RPBE-D3//r2SCAN+rVV10 predicts that RuCp2 adsorbed on hydroxylated monoclinic HfO2(-111), with 2.3 terminal OH and 2.3 bridging OH per nm² (molecular adsorption, coverage 0.76 nm⁻²) (remark: not checked against measurements) has an adsorption energy (negative if bound) of -0.66 eV. ωB97X-D3(BJ) gives the reactant complex of the gas-phase reaction HfCpCl3 + Si(OH)2(OSiH3)2 → Hf(OSi(OH)(OSiH3)2)CpCl2 + HCl (singlet; second reactant: a molecular model of a geminal silanol; surface modeled: silica) a Hf-Cl distance (bond that the reaction breaks) of 2.43 Å, a Hf-Cl Mayer bond order (bond that the reaction breaks) of 0.92, a H-O distance (bond that the reaction breaks) of 0.97 Å, a H-O Mayer bond order (bond that the reaction breaks) of 0.87, a Hf-O distance (bond that the reaction forms) of 2.30 Å and a Hf-O Mayer bond order (bond that the reaction forms) of 0.37. PBE0-D3(BJ)//ωB97X-D3(BJ) gives the reaction S2F2(g) + e⁻ → SSF⁺(g) + F⁻(g) + e⁻ (parent molecule: disulfur difluoride) (remark: not checked against measurements) a thermochemical threshold energy at 0 K of 9.24 eV. RPBE//rev-vdW-DF2 predicts that H elimination from adsorbed cyclo[CH2CH2CH2CH2CH2] to adsorbed cyclo[CH2CH2CH2CH2CH] plus adsorbed H on the Si-terminated CoSi2(111) surface has an energy of the transition state relative to the gas-phase reactant of 1.56 eV. r2SCAN + SOC predicts that Ni3Sn [Pmmn] (with the a axis shorter than b) (remark: not checked against measurements) has an electron-phonon coupling constant λ of 0.142, a transport electron-phonon coupling constant λ_tr (along a) of 0.147, a transport electron-phonon coupling constant λ_tr (along b) of 0.143, a transport electron-phonon coupling constant λ_tr (along c) of 0.147 and a logarithmic average phonon energy ω_log of 17.9 meV. rev-vdW-DF2 predicts that an ordered monolayer of the carboxylic acid C19H38O2 (R-COOH → RCOO* + ½ H2, R = octadecyl) on clean W(110) single-crystal surface (3.54 molecules/nm², 1 per cell) (remark: a carboxylate has bent over, and binds through its carbon too) has a number of gauche bonds in the tails of 0 per cell, a mean number of bonds to the surface of 6 per molecule, a mean bond length from the molecule's O to the surface's W of 2.19 Å and a mean bond length from the molecule's C to the surface's W of 2.46 Å. a collision-limit estimate on CCSD(T)//PBE0-D3(BJ) predicts that the gas-phase reaction BMe2(NH2) → BMe2 + NH2 (remark: not checked against measurements) has a log10 of an upper bound on the high-pressure rate constant in s⁻¹ (200 °C) of -43.1, a log10 of an upper bound on the high-pressure rate constant in s⁻¹ (300 °C) of -32.2 and a log10 of an upper bound on the high-pressure rate constant in s⁻¹ (400 °C) of -24.5. r2SCAN predicts that zinc blende AlN with Ca on 8.33% of the cation sites and V on 4.17% of the cation sites (stress-free, one quasi-random Al42Ca4V2N48 cell) (remark: not checked against measurements) has an energy relative to the wurtzite phase of 104.6 meV per formula unit. RPBE ΔSCF on r2SCAN+rVV10 geometries gives a C atom (bonded to O and S, and to Ir of the surface) of intact adsorbed COS on Ir(111), with a quarter layer of O in fcc hollows (2×2) (coverage 0.98 per nm²) (remark: its lab check passed, but had no case like this; at best metastable, as a reacted form is lower) a core-level C 1s binding energy (from the Fermi level, calibrated to one measured line) of 285.51 eV. r2SCAN+rVV10 + harmonic transition-state theory on rescaled r2SCAN geometries and vibrations gives Cl migration by the interstitial mechanism in NiAl [Pm-3m] (under 1 bar of Cl2, as if the solution stayed dilute and no compound formed) (remark: not checked against measurements; the small cell strains the interstitial, raising its energy; the small cell strains the saddle, raising its energy) a log10 of the permeability in atoms/(m s) (100 °C) of -62.5, a log10 of the permeability in atoms/(m s) (400 °C) of -26.7 and a log10 of the permeability in atoms/(m s) (800 °C) of -10.1. r2SCAN gives the point defect Ca_Zr in monoclinic ZrO2 [P21/c, monoclinic] (remark: this charge state isn't settled) a distance from the Ca atom to its nearest neighbour, O (charge +1) of 2.22 Å and a displacement of the Ca atom from the lattice site (charge +1) of 0.27 Å. RPBE//rev-vdW-DF2 gives the reaction Ru(C2H5)Cp(CO)2* → RuCp(CO)2* + C2H5* on Ru(0001) precovered with 5.0 O per nm² (1.59 nm² surface supercell) an energy of the transition state relative to the gas-phase reactant of 1.32 eV and an energy of the transition state less that on the clean surface, both relative to the gas of 1.01 eV. PBE0-D3(BJ)//ωB97X-D3(BJ) gives Cl⁻ production by DEA to gas-phase SeO2Cl2 with SeO2Cl as the neutral fragment (remark: not checked against measurements) a thermochemical threshold energy at 0 K of -1.53 eV. scalar-relativistic r2SCAN predicts that an isolated pair of neutral B and Na atoms (lowest electronic state found, relative to the separate atoms) (remark: not checked against measurements) has an interaction energy (1.2 Å apart) of 8.537 eV, an interaction energy (1.3 Å apart) of 6.151 eV, an interaction energy (1.4 Å apart) of 4.332 eV, an interaction energy (1.5 Å apart) of 2.923 eV, an interaction energy (1.6 Å apart) of 1.838 eV and an interaction energy (1.8 Å apart) of 0.424 eV. PBEsol + defect scattering theory gives the point defect Cu_Si in ZrSi2 [Cmcm, orthorhombic] (Wyckoff 4c site of Si, shortest interatomic distance 2.39 Å (to Si)) (remark: not checked against measurements; may not be converged with the cell's size) a residual resistivity in the dilute limit (averaged over directions) of 17.3 μΩ cm per at.%. r2SCAN+rVV10 predicts that the TiB2(0001)/w-AlN(0001)/TiB2(0001) junction in short circuit with Ti termination of both electrodes (8 cation planes thick, AlB2-type TiB2 strained to fit the film, abrupt single-domain model, at the interface that the polarization points toward) (remark: not checked against measurements) has a distance from the film's outermost cations to the electrode's first plane of 2.26 Å, a buckling of the electrode's first plane of 0.00 Å, a Bader charge of the nearer half of the electrode of 3.96 e/nm², a mean Bader charge of the film's outermost N of -2.42 e and a greatest height of the film's N beyond its outermost cations of -0.64 Å.